Relaxed structures from a DFT study of these cases:
- C on O's site with added F near the interface of amorphous HfO2 on amorphous InGaZnO4
- C on O's site near the interface of amorphous HfO2 on amorphous InGaZnO4

They can include metastable forms and reference structures, such as a clean host or a free molecule. Learned potentials proposed many of the starting structures, and made any amorphous part.

A periodic cell (CFGa20Hf40In20O159Zn20, charge +2, net moment 1 μB), relaxed in r2SCAN:
261
Lattice="11 0 0 0 11 0 0 0 26.3517" pbc="T T T"
O 7.819 1.062 0.076
O 5.997 8.418 0.141
In 1.689 9.341 0.23
O 4.346 5.708 0.437
O 5.162 0.097 0.463
Ga 0.84 4.371 0.72
O 3.389 8.28 0.683
In 9.487 2.19 0.857
O 10.354 5.63 0.897
Zn 5.214 2.032 0.972
O 0.18 7.979 1.161
Zn 6.921 7.504 1.604
O 7.599 9.787 1.565
O 7.142 5.447 1.689
In 4.83 9.569 1.816
In 1.86 1.081 1.858
In 9.666 9.541 1.875
O 0.72 10.308 1.884
O 0.73 2.869 1.973
O 1.794 5.385 2.044
Zn 7.243 0.602 2.095
O 3.631 2.208 2.171
Ga 8.964 5.546 2.214
In 3.604 6.605 2.172
O 6.557 2.408 2.385
O 8.718 7.459 2.351
Ga 0.631 6.821 2.541
O 9.214 3.718 2.603
O 9.213 0.931 2.672
Zn 6.152 4.206 2.844
O 5.298 7.743 2.823
O 3.214 10.517 2.794
Zn 2.928 3.813 2.912
O 1.997 7.847 3.206
O 5.829 10.85 3.441
O 4.518 4.886 3.507
Ga 1.689 9.67 3.544
Zn 4.269 1.026 3.652
O 10.432 5.988 3.712
Zn 8.179 2.486 3.786
In 0.081 3.885 3.753
O 10.22 9.274 3.983
O 1.215 0.637 4.074
In 10.182 0.37 4.563
O 1.955 3.924 4.627
O 7.635 5.948 4.617
In 9.011 7.612 4.556
In 5.716 7.011 4.738
Ga 6.787 10.3 4.873
O 10.142 2.627 5.117
O 6.875 3.217 5.053
O 3.633 6.654 5.078
O 7.155 8.558 5.108
O 8.173 0.527 5.27
O 3.803 1.836 5.378
O 2.144 9.503 5.409
In 3.649 4.596 5.622
In 2.061 0.677 6.005
Zn 5.555 2.098 5.99
Ga 7.271 4.747 5.97
Ga 2.913 7.97 6.045
O 5.967 0.019 6.41
O 5.598 5.447 6.431
O 10.981 10.752 6.503
Zn 0.325 8.85 6.729
Ga 10.66 3.052 6.819
O 9.603 7.705 6.789
O 4.614 8.398 6.829
Ga 7.848 0.903 7.072
O 0.136 4.772 7.288
O 1.64 7.432 7.256
Ga 4.801 10.084 7.436
O 1.043 1.95 7.5
O 8.353 4.917 7.476
O 6.611 2.227 7.644
Ga 9.846 6.038 7.569
O 9.28 2.148 7.726
O 3.153 10.859 7.72
O 3.208 4.274 7.758
Zn 5.418 6.878 7.769
Zn 1.777 5.661 8.042
O 8.533 10.613 8.209
In 10.504 0.487 8.447
Zn 2.232 2.749 8.733
In 8.47 8.626 8.652
O 6.891 7.428 8.897
O 0.574 9.552 8.897
In 7.96 3.375 8.968
Ga 2.34 9.962 9.095
O 5.748 10.493 9.068
Zn 5.71 1.518 9.237
O 4.501 6.186 9.334
O 10.22 6.741 9.329
Ga 4.393 4.328 9.39
O 4.082 2.441 9.496
O 3.532 8.691 9.712
O 6.234 4.289 9.986
O 2.032 5.58 9.998
Ga 0.053 8.325 10.232
O 7.3 1.777 10.27
C 5.73 10.077 10.333
O 10.27 0.887 10.452
O 9.257 3.893 10.493
Ga 3.123 7.019 10.477
O 2.602 0.025 10.65
O 1.547 2.712 10.615
In 6.384 6.343 10.607
O 9.37 8.964 10.629
Ga 9.727 5.639 10.763
O 6.807 9.789 10.864
O 1.527 7.953 11.222
Ga 3.976 9.842 11.219
In 8.445 0.344 11.263
Ga 1.677 4.387 11.433
In 3.361 1.971 11.493
Zn 0.792 0.521 11.596
O 3.654 4.165 11.562
O 8.257 6.382 11.562
Zn 6.643 2.982 11.829
O 4.616 6.847 11.832
O 0.046 5.151 11.93
F 5.301 1.444 11.988
In 9.792 3.113 12.419
O 0.365 9.921 12.632
In 8.796 8.397 12.684
Ga 4.449 5.259 12.806
O 8.032 2.002 12.868
O 3.974 9.348 12.91
O 6.151 4.483 13.005
O 0.008 1.619 13.139
Ga 1.153 8.326 13.105
O 8.411 10.434 13.127
O 2.803 1.017 13.263
O 1.58 3.926 13.386
O 10.509 7.396 13.383
O 7.133 7.58 13.541
Zn 5.415 8.229 13.465
Zn 7.748 5.713 13.553
O 2.075 6.705 13.565
O 9.456 4.563 13.913
Zn 10.445 10.825 14.012
Hf 0.348 5.589 14.098
Hf 1.632 2.187 14.413
Zn 3.188 10.366 14.356
O 4.239 5.487 14.615
Hf 7.678 0.96 14.719
O 1.846 8.86 14.876
O 5.884 2.295 15.098
O 4.709 8.157 15.288
Hf 5.66 4.252 15.369
Hf 2.998 7.089 15.384
O 9.269 0.012 15.511
O 7.343 5.22 15.477
O 0.926 0.362 15.583
O 8.676 2.424 15.751
O 3.111 2.691 15.768
O 0.338 2.94 15.774
O 10.283 6.022 15.814
O 6.367 10.842 15.752
O 1.719 5.493 15.907
Hf 9.132 4.379 16.143
O 3.806 10.656 16.138
Hf 4.678 1.365 16.52
Hf 10.306 1.351 16.712
Hf 5.684 9.175 16.765
Hf 1.11 9.663 16.809
O 7.362 8.125 16.964
O 2.245 7.804 17.182
O 10.649 8.218 17.171
O 5.4 4.355 17.303
Hf 1.841 3.467 17.357
Hf 0.527 6.381 17.455
O 10.813 4.302 17.618
O 8.228 4.761 17.885
O 4.92 7.448 17.87
O 10.458 10.618 17.867
O 5.869 1.524 18.078
Hf 6.627 6.216 18.169
Hf 8.915 8.8 18.167
O 1.02 1.884 18.252
O 9.31 2.019 18.345
O 3.46 2.385 18.255
O 2.241 10.248 18.287
O 2.046 5.183 18.57
O 5.081 9.929 18.611
O 7.903 10.466 18.637
Hf 3.463 8.521 19.037
Hf 5.186 3.288 19.172
O 8.011 7.252 19.227
Hf 9.734 3.859 19.301
O 10.513 6.123 19.302
Hf 2.505 0.871 19.607
Hf 9.546 0.468 19.673
O 5.728 5.378 19.698
O 1.586 7.809 19.727
Hf 6.239 0.267 19.811
O 9.899 8.919 20
O 6.789 2.579 20.194
O 4.494 1.306 20.354
Hf 1.313 5.793 20.39
O 8.526 4.852 20.51
O 0.436 0.238 20.551
O 2.907 9.991 20.604
O 0.376 4.022 20.65
O 4.191 7.649 20.687
O 9.595 2.275 20.795
O 4.112 3.865 20.792
Hf 9.193 6.75 20.91
O 8.028 0.225 21
Hf 0.71 9.176 21.055
O 2.202 2.027 21.299
O 5.921 9.944 21.49
Hf 4.611 5.755 21.606
Hf 7.511 3.581 21.77
O 0.093 7.025 21.762
Hf 0.32 2.256 21.857
O 7.854 7.858 21.895
O 2.486 5.95 21.993
Hf 4.062 2.36 22.301
O 6.45 5.235 22.285
Hf 4.101 9.252 22.259
Hf 7.825 9.807 22.442
O 2.008 8.716 22.602
O 10.033 9.587 22.572
O 3.957 0.257 22.835
O 6.098 2.451 22.877
O 8.89 5.622 22.855
O 5.026 7.413 23.106
O 4.089 4.314 23.205
O 8.651 2.904 23.307
O 0.559 0.837 23.439
O 0.356 3.424 23.497
Hf 1.476 6.983 23.456
Hf 7.203 6.733 23.568
O 8.47 0.113 24.053
O 7.199 8.764 24.157
O 3.205 2.151 24.287
Hf 9.638 4.439 24.362
Hf 10.359 10.439 24.383
O 3.899 9.293 24.515
O 6.076 0.308 24.551
Hf 7.237 2.016 24.592
O 0.047 6.04 24.603
O 2.903 6.364 24.713
Hf 4.079 0.268 24.857
O 5.844 5.854 24.887
O 0.566 8.643 24.901
Hf 1.153 2.102 24.98
Hf 3.957 4.361 25.168
O 8.456 6.352 25.269
Hf 4.534 7.441 25.303
O 5.529 3.068 25.707
O 8.203 3.609 25.661
Hf 7.226 10.043 25.808
O 10.758 0.836 25.923
O 10.714 3.378 25.915
Hf 10.121 7.287 25.882
O 9.264 9.261 25.937
O 2.219 3.717 26.012
O 2.339 0.405 26.112
Zn 6.82 4.859 26.233

A periodic cell (CFGa20Hf40In20O159Zn20, charge +2, net moment 1 μB), relaxed in r2SCAN:
261
Lattice="11 0 0 0 11 0 0 0 26.3517" pbc="T T T"
O 7.841 1.032 0.061
O 6.02 8.398 0.12
In 1.711 9.316 0.222
O 4.364 5.695 0.439
O 5.17 0.082 0.459
Ga 0.864 4.339 0.727
O 3.412 8.257 0.674
In 9.492 2.177 0.861
O 10.379 5.605 0.899
Zn 5.212 2.021 0.98
O 0.209 7.963 1.128
O 7.622 9.764 1.548
Zn 6.972 7.502 1.587
O 7.172 5.433 1.695
In 4.832 9.55 1.803
In 1.875 1.047 1.874
In 9.693 9.55 1.851
O 0.737 10.294 1.855
Zn 7.243 0.587 2.045
O 0.771 2.853 1.999
O 1.835 5.359 2.014
O 3.651 2.157 2.19
Ga 8.989 5.517 2.235
In 3.629 6.592 2.193
O 6.61 2.417 2.327
O 8.778 7.453 2.314
Ga 0.651 6.776 2.484
O 9.233 0.895 2.648
O 9.241 3.68 2.626
O 5.348 7.734 2.787
O 3.203 10.446 2.813
Zn 2.938 3.772 2.903
Zn 6.176 4.196 2.863
O 1.994 7.813 3.166
O 5.843 10.847 3.393
O 4.515 4.872 3.481
Ga 1.638 9.613 3.56
Zn 4.229 0.936 3.677
O 10.464 5.943 3.665
Zn 8.167 2.438 3.764
In 0.111 3.859 3.788
O 10.319 9.291 3.931
O 1.236 0.615 4.08
O 7.692 5.962 4.54
In 9.121 7.602 4.517
In 10.205 0.381 4.56
O 2.001 3.967 4.621
In 5.811 7.097 4.714
Ga 6.855 10.337 4.803
O 6.832 3.247 4.973
O 3.711 6.777 5.005
O 7.268 8.608 5.027
O 8.197 0.61 5.225
O 10.22 2.62 5.186
O 3.775 1.734 5.378
O 2.093 9.436 5.439
In 3.676 4.745 5.565
Zn 5.508 2.152 5.93
Ga 7.312 4.762 5.883
In 2.022 0.661 6.044
Ga 3.007 7.993 6.121
O 6.007 0.083 6.3
O 5.671 5.524 6.331
O 9.881 7.556 6.511
O 10.972 10.74 6.484
Zn 0.41 8.801 6.699
O 4.743 8.449 6.808
Ga 10.646 3.05 6.919
Ga 7.782 0.94 7.043
O 8.436 4.79 7.348
O 0.125 4.756 7.392
O 1.811 7.419 7.381
Ga 4.842 10.179 7.363
Ga 9.801 6.066 7.538
O 1.024 1.926 7.608
O 6.537 2.278 7.608
O 3.334 4.439 7.627
O 9.228 2.108 7.749
Zn 5.569 6.9 7.708
O 3.142 10.809 7.673
Zn 1.782 5.591 8.036
O 8.46 10.585 8.128
In 10.441 0.391 8.417
O 7.312 7.05 8.568
O 0.644 9.547 8.83
In 7.877 3.404 8.932
O 5.661 10.595 8.978
Zn 2.072 2.256 9.138
In 7.971 8.879 9.069
Zn 5.541 1.547 9.174
Ga 2.396 10.04 9.192
Ga 4.244 4.488 9.295
O 4.627 6.382 9.343
O 10.327 6.687 9.281
O 3.988 2.598 9.608
O 3.635 8.797 9.772
O 6.148 4.364 9.997
O 2.4 5.423 10.041
Ga 0.05 8.287 10.055
O 7.133 1.841 10.24
O 2.289 0.443 10.334
O 10.169 0.926 10.391
Ga 5.182 9.583 10.409
O 9.193 3.928 10.469
In 6.463 6.438 10.522
Ga 3.183 7.101 10.506
O 9.432 8.989 10.601
Ga 9.725 5.665 10.71
O 6.659 8.619 10.776
O 1.444 2.756 10.931
O 1.508 7.918 11.113
In 8.38 0.617 11.312
Zn 0.713 0.634 11.544
In 3.405 1.897 11.627
Ga 1.734 4.447 11.587
O 8.289 6.404 11.569
Zn 6.628 3.192 11.767
O 0.061 5.247 11.888
O 3.567 4.064 11.98
O 4.567 6.946 11.955
C 4.492 10.492 12.024
F 5.371 1.717 12.296
In 9.87 3.227 12.401
In 8.686 8.467 12.556
O 0.376 9.982 12.575
O 8.049 2.171 12.819
Ga 4.468 5.321 12.881
Ga 1.081 8.344 13.004
O 8.016 10.475 12.955
O 6.191 4.614 13.072
O 4.506 9.94 13.09
O 10.915 1.626 13.169
O 2.672 1.027 13.382
O 10.434 7.503 13.372
O 1.347 4.014 13.537
O 2.043 6.771 13.528
Zn 5.497 8.04 13.52
Zn 7.819 5.756 13.618
O 7.263 7.599 13.721
O 9.452 4.601 13.94
Zn 10.514 10.807 14.015
Hf 0.251 5.722 14.134
Hf 1.504 2.271 14.455
Hf 7.545 0.987 14.609
Zn 2.948 10.51 14.552
O 4.253 5.568 14.703
O 1.833 8.915 14.818
O 5.798 2.323 15.083
O 4.641 8.273 15.2
O 9.159 10.983 15.329
Hf 5.68 4.286 15.376
Hf 2.96 7.131 15.368
O 0.846 0.331 15.599
O 7.355 5.242 15.57
O 8.546 2.395 15.719
O 6.317 10.872 15.737
O 2.978 2.681 15.827
O 0.198 2.86 15.882
O 1.634 5.602 15.863
O 10.193 6.038 15.872
Hf 9.134 4.331 16.19
O 3.774 10.685 16.249
Hf 10.122 1.26 16.63
Hf 4.641 1.413 16.558
Hf 5.65 9.201 16.754
Hf 1.065 9.653 16.855
O 7.316 8.134 16.976
O 2.221 7.844 17.165
O 10.621 8.211 17.197
O 5.389 4.313 17.307
Hf 1.782 3.4 17.457
Hf 0.511 6.384 17.476
O 10.818 4.325 17.643
O 4.878 7.437 17.798
O 10.394 10.603 17.828
O 8.226 4.711 17.923
O 5.866 1.513 18.087
Hf 6.617 6.199 18.134
Hf 8.875 8.775 18.184
O 9.298 2.013 18.31
O 3.467 2.358 18.277
O 2.171 10.242 18.334
O 1.011 1.904 18.457
O 2.041 5.173 18.569
O 5.077 9.907 18.624
O 7.892 10.463 18.632
Hf 3.456 8.51 19.04
Hf 5.196 3.28 19.188
O 7.999 7.213 19.22
Hf 9.74 3.836 19.314
O 10.505 6.111 19.326
Hf 9.559 0.46 19.67
Hf 2.514 0.855 19.654
O 5.722 5.374 19.676
O 1.578 7.789 19.716
Hf 6.243 0.254 19.822
O 9.885 8.92 19.995
O 6.799 2.565 20.204
O 4.507 1.297 20.377
Hf 1.315 5.781 20.403
O 8.532 4.822 20.523
O 0.426 0.203 20.583
O 2.926 9.967 20.612
O 0.376 4.018 20.68
O 4.196 7.627 20.67
O 9.608 2.252 20.779
O 4.114 3.854 20.799
Hf 9.191 6.713 20.92
O 8.044 0.21 20.994
Hf 0.697 9.151 21.066
O 2.209 2.007 21.337
O 5.934 9.925 21.486
Hf 4.613 5.744 21.606
Hf 7.514 3.564 21.785
O 0.093 7.011 21.768
Hf 0.322 2.237 21.868
O 7.853 7.831 21.887
O 2.493 5.941 21.997
Hf 4.074 2.348 22.317
O 6.453 5.219 22.277
Hf 4.109 9.236 22.264
Hf 7.843 9.781 22.432
O 2.016 8.698 22.596
O 10.043 9.553 22.571
O 3.973 0.234 22.837
O 6.108 2.435 22.886
O 8.893 5.596 22.862
O 5.032 7.392 23.102
O 4.097 4.3 23.212
O 8.666 2.88 23.309
O 0.57 0.814 23.442
O 0.364 3.4 23.51
Hf 1.484 6.971 23.469
Hf 7.209 6.71 23.571
O 8.484 0.089 24.038
O 7.217 8.74 24.143
O 3.22 2.126 24.289
Hf 9.652 4.415 24.372
Hf 10.37 10.416 24.383
O 6.09 0.284 24.547
O 3.905 9.27 24.515
Hf 7.248 1.992 24.598
O 0.051 6.018 24.6
O 2.909 6.345 24.718
Hf 4.092 0.247 24.861
O 5.855 5.828 24.884
O 0.58 8.619 24.889
Hf 1.168 2.071 24.989
Hf 3.973 4.343 25.178
O 8.461 6.324 25.274
Hf 4.544 7.417 25.311
O 5.541 3.044 25.707
O 8.217 3.583 25.669
Hf 7.243 10.014 25.794
O 10.764 0.811 25.92
O 10.73 3.35 25.928
Hf 10.129 7.265 25.882
O 9.278 9.24 25.92
O 2.238 3.683 26.014
O 2.352 0.386 26.108
Zn 6.838 4.845 26.243

A periodic cell (CFGa20Hf40In20O159Zn20, charge +1), relaxed in r2SCAN:
261
Lattice="11 0 0 0 11 0 0 0 26.3517" pbc="T T T"
O 7.907 1.018 0.06
O 6.084 8.37 0.113
In 1.772 9.283 0.228
O 4.432 5.671 0.446
O 5.235 0.055 0.461
Ga 0.91 4.322 0.718
O 3.477 8.23 0.68
In 9.565 2.148 0.868
O 10.418 5.574 0.884
Zn 5.276 1.998 0.984
O 0.255 7.938 1.129
O 7.662 9.743 1.542
Zn 7.024 7.473 1.585
O 7.226 5.402 1.692
In 4.893 9.527 1.81
In 9.74 9.55 1.843
O 0.797 10.265 1.849
In 1.923 1.022 1.872
Zn 7.306 0.574 2.037
O 0.814 2.832 1.99
O 1.883 5.344 1.999
O 3.7 2.128 2.175
Ga 9.042 5.487 2.225
In 3.685 6.566 2.206
O 8.831 7.429 2.298
O 6.662 2.395 2.352
Ga 0.701 6.754 2.482
O 9.312 0.832 2.608
O 9.28 3.642 2.634
O 5.408 7.711 2.787
O 3.258 10.416 2.816
Zn 2.982 3.742 2.886
Zn 6.227 4.184 2.875
O 2.039 7.796 3.155
O 5.886 10.836 3.372
O 4.551 4.837 3.467
O 10.505 5.913 3.647
Ga 1.682 9.595 3.556
Zn 4.272 0.917 3.679
Zn 8.196 2.426 3.797
In 0.154 3.835 3.788
O 10.369 9.275 3.918
O 1.296 0.598 4.067
In 10.255 0.37 4.537
In 9.164 7.59 4.496
O 2.046 3.949 4.597
O 7.725 5.966 4.556
In 5.852 7.131 4.739
Ga 6.904 10.354 4.786
O 6.854 3.255 5.004
O 3.744 6.763 4.961
O 7.332 8.628 4.998
O 8.224 0.667 5.162
O 10.262 2.582 5.17
O 3.805 1.73 5.366
O 2.104 9.399 5.436
In 3.71 4.739 5.55
Ga 7.331 4.776 5.906
Zn 5.522 2.159 5.957
In 2.063 0.647 6.05
Ga 3.037 7.96 6.101
O 6.042 0.103 6.266
O 5.689 5.541 6.325
O 0.013 10.758 6.446
O 9.957 7.513 6.463
O 4.793 8.454 6.715
Zn 0.45 8.793 6.66
Ga 10.708 2.989 6.908
Ga 7.823 0.975 7.002
O 0.18 4.714 7.267
Ga 4.904 10.165 7.343
O 8.427 4.815 7.391
O 1.874 7.352 7.369
Ga 9.862 6.013 7.472
O 1.079 1.901 7.622
O 6.562 2.268 7.643
O 3.374 4.398 7.601
O 3.205 10.777 7.649
Zn 5.577 6.925 7.694
O 9.254 2.124 7.751
O 8.517 10.552 7.941
Zn 1.809 5.527 8.033
In 10.464 0.337 8.401
O 7.256 7.175 8.591
O 0.698 9.477 8.703
O 5.781 10.571 8.928
In 7.888 3.384 8.963
In 7.873 9.032 9.077
Zn 5.541 1.53 9.204
Zn 2.143 2.204 9.177
O 10.42 6.501 9.214
Ga 2.425 10.001 9.172
Ga 4.255 4.495 9.285
O 4.611 6.389 9.289
O 4.04 2.636 9.672
O 3.717 8.828 9.778
Ga 0.079 8.162 9.86
O 6.176 4.438 10.016
O 2.457 5.368 10.054
O 2.256 0.443 10.234
O 10.118 0.812 10.343
O 7.052 1.871 10.373
O 9.488 8.841 10.411
In 6.413 6.554 10.517
Ga 3.214 7.109 10.468
Ga 5.177 9.778 10.49
O 9.09 3.89 10.6
Ga 9.693 5.626 10.688
O 6.652 8.755 10.85
O 1.5 2.746 10.962
O 1.511 7.89 10.982
Zn 0.709 0.749 11.467
In 8.4 0.767 11.505
O 8.257 6.408 11.498
Ga 1.7 4.45 11.607
Zn 6.772 3.436 11.732
In 3.445 1.922 11.788
O 0.047 5.293 11.878
O 4.571 6.938 11.921
C 4.423 10.855 11.949
O 3.465 4.078 12.204
In 8.671 8.363 12.366
In 9.799 3.391 12.651
O 1.024 10.165 12.716
F 6.326 0.376 12.893
O 7.955 2.317 12.913
Ga 1.167 8.352 12.872
O 4.101 10.061 12.878
O 8.845 10.33 12.856
O 10.765 1.623 13.027
Ga 4.425 5.386 12.99
O 6.16 4.649 13.17
O 10.482 7.637 13.285
O 2.101 6.787 13.445
Zn 5.357 8.347 13.376
O 2.513 1.4 13.579
O 7.116 7.784 13.585
O 0.978 4.032 13.695
Zn 10.434 10.764 13.781
Zn 7.595 5.984 13.862
O 9.26 4.915 13.966
Hf 0.199 5.894 14.174
Zn 2.598 10.555 14.197
Hf 6.906 1.298 14.636
Hf 1.116 2.283 14.622
O 4.296 5.626 14.809
O 1.74 8.836 14.887
O 5.072 2.351 15.049
O 4.661 8.419 15.167
O 8.406 0.298 15.41
Hf 2.999 7.232 15.353
O 0.361 0.303 15.486
O 7.5 3.043 15.527
Hf 5.741 4.253 15.48
O 10.253 2.736 15.583
O 1.591 5.82 15.798
O 5.756 10.999 15.811
O 7.196 5.618 15.878
O 10.147 6.087 15.952
O 2.389 2.683 16.133
Hf 9.033 4.382 16.143
O 3.01 10.857 16.12
Hf 9.715 1.058 16.575
Hf 4.286 1.298 16.614
Hf 5.776 9.139 16.737
Hf 1.232 9.781 16.81
O 7.52 8.322 16.854
O 2.381 7.92 17.226
O 10.759 8.276 17.207
O 5.286 4.267 17.368
O 10.948 4.238 17.532
Hf 0.579 6.44 17.463
O 5.056 7.45 17.782
Hf 1.811 3.405 17.893
O 10.448 10.634 17.853
O 8.299 4.641 17.971
O 5.772 1.493 18.059
Hf 6.686 6.134 18.074
Hf 9.001 8.8 18.172
O 9.241 2.038 18.264
O 3.433 2.239 18.431
O 5.07 9.941 18.538
O 2.188 10.281 18.454
O 2.14 5.298 18.619
O 7.992 10.516 18.602
O 0.935 1.989 18.931
Hf 3.508 8.528 19.043
O 8.061 7.206 19.123
Hf 5.251 3.225 19.193
Hf 9.822 3.835 19.251
O 10.558 6.064 19.277
Hf 9.649 0.528 19.671
O 5.819 5.3 19.66
O 1.616 7.817 19.747
Hf 6.299 0.277 19.775
Hf 2.548 0.799 19.825
O 9.926 8.828 20.032
O 6.864 2.5 20.184
Hf 1.363 5.842 20.444
O 4.577 1.259 20.458
O 8.622 4.81 20.506
O 4.261 7.578 20.642
O 0.448 0.152 20.696
O 0.466 4.055 20.687
O 3.025 9.921 20.668
O 9.638 2.305 20.762
O 4.153 3.821 20.802
Hf 9.229 6.72 20.861
O 8.131 0.193 20.977
Hf 0.715 9.119 21.117
O 6 9.906 21.449
O 2.276 1.985 21.487
Hf 4.691 5.706 21.576
Hf 7.62 3.53 21.747
O 0.127 6.995 21.778
Hf 0.37 2.285 21.87
O 7.884 7.804 21.855
O 2.562 5.932 22.022
O 6.528 5.181 22.256
Hf 4.197 9.203 22.277
Hf 4.164 2.332 22.351
Hf 7.902 9.759 22.405
O 2.075 8.673 22.623
O 10.081 9.5 22.605
O 4.046 0.2 22.864
O 6.209 2.425 22.885
O 8.95 5.579 22.856
O 5.101 7.358 23.09
O 4.177 4.282 23.22
O 8.768 2.857 23.286
O 0.586 0.827 23.452
O 0.444 3.417 23.516
Hf 1.553 6.95 23.492
Hf 7.266 6.682 23.552
O 8.537 0.086 24.025
O 7.277 8.728 24.124
O 3.306 2.108 24.325
Hf 9.707 4.415 24.365
Hf 10.418 10.409 24.392
O 3.982 9.235 24.525
O 6.151 0.279 24.554
Hf 7.341 1.968 24.578
O 0.109 6.007 24.613
O 2.969 6.323 24.737
Hf 4.154 0.216 24.878
O 5.919 5.804 24.88
O 0.632 8.607 24.9
Hf 1.229 2.051 24.989
Hf 4.035 4.316 25.184
O 8.514 6.316 25.263
Hf 4.614 7.386 25.317
O 8.271 3.572 25.639
O 5.609 3.038 25.728
Hf 7.29 9.996 25.788
O 10.833 0.787 25.937
O 10.782 3.321 25.919
Hf 10.173 7.255 25.882
O 9.327 9.234 25.921
O 2.289 3.672 26.012
O 2.409 0.355 26.107
Zn 6.877 4.802 26.245
